Calculated properties

crystal	theory	remark	result
cubic ZnS(110) with an orthorhombic AlGaN2(100) [wurtzite (11-20)] overlayer	r2SCAN+rVV10	-	work of separation 0.90 J/m²; shortest distance across 2.00 Å; interface dipole -0.17 eV
a-Ti0.6Si0.4O2 deposited on GaN	dielectric-dependent PBE0	a learned potential made the glass	calculated insulator gap 6.119 eV
LaB6/ZnO(000-1) stack	r2SCAN with HSE06 band edges	this method failed its lab check	electron barrier 0.48 eV; hole barrier 2.02 eV
bilayer with PbI2 on top of MgAl2Se4	r2SCAN+rVV10 with HSE06 band edges	this method failed a lab check: barrier for holes	hole barrier from the lower sheet into the upper 1.428 eV
La0.5Y0.5GaO3/LaAlO3 on LaAlO3(001)	a dielectric-dependent hybrid with spin–orbit coupling	this method failed a lab check: barrier for electrons	electron barrier from the first layer into the second -0.494 eV
orthorhombic Tl2BeF4(001)/orthorhombic CaSnO3(001) heterointerface	r2SCAN+rVV10 with HSE06 band edges	-	valence offset (film less substrate) -0.02 eV; conduction offset (film less substrate) 0.84 eV
NiSi on O-terminated diamond(110)	r2SCAN with HSE06 band edges	this method failed its lab check	electron barrier 4.12 eV; hole barrier 1.17 eV
bilayer with PtSe2 on top of SnS2	r2SCAN+rVV10 with HSE06 band edges	-	electron barrier from the lower sheet into the upper 0.816 eV